Calculated properties

Calculations on V_Sr⁰ in intermetallic SrSn (Cmcm) with DFT-r2SCAN yield a M_tot(with vacancy) − M_tot(pristine) of 0.00 μB.

With r²SCAN+U, we obtain for a neutral O vacancy in SrNiO3 (P63cm) a M_tot(with vacancy) − M_tot(pristine) of 0.00 μB.

With r²SCAN+rVV10, we obtain for V_Te⁰ in Ca₂Ba₆As₂Te₅ (R3̄m) a M_tot(with vacancy) − M_tot(pristine) of 1.01 μB.

With DFT-r2SCAN, we obtain for V_Ti⁰ in BiTiRuO₆ (bismuth titanium ruthenium oxide) (P312) a M_tot(with vacancy) − M_tot(pristine) of 3.88 μB.

With DFT-r2SCAN, we obtain for V_N⁰ in Mn₄ScN₅ (manganese scandium nitride) (P3m1) a M_tot(with vacancy) − M_tot(pristine) of 0.95 μB.

Calculations on V_Pd⁰ in intermetallic Sr₆YPd₁₇ (R3m) with DFT-r2SCAN yield a M_tot(with vacancy) − M_tot(pristine) of 0.00 μB.

Calculations on V_O⁰ in Li₂Mg₃₀Zn₈O₃₉ (lithium magnesium zinc oxide) (Cmmm) with DFT-r2SCAN yield a M_tot(with vacancy) − M_tot(pristine) of 0.00 μB.

With r²SCAN+rVV10, we obtain for V_Te⁰ in LiBa₄BiTe₃ (lithium barium bismuth telluride) (Pbcm) a M_tot(with vacancy) − M_tot(pristine) of 0.95 μB.

With r²SCAN+U, we obtain for V_Mn⁰ in Mn₄Mg₃₅GeO₄₀ (Cm) a M_tot(with vacancy) − M_tot(pristine) of 5 μB.

With DFT-r2SCAN, we obtain for V_S⁰ in Y₁₃BaRb₁₂SbS₂₅ (R3) a M_tot(with vacancy) − M_tot(pristine) of 0.00 μB.

With DFT-r2SCAN, we obtain for V_O⁰ in W₃Al₂Li₂TeO₁₆ (P1) a M_tot(with vacancy) − M_tot(pristine) of 0.00 μB.

Calculations on V_N⁰ in Zr₈O₂N₃ (C2/m) with DFT-r2SCAN yield a M_tot(with vacancy) − M_tot(pristine) of 0.00 μB.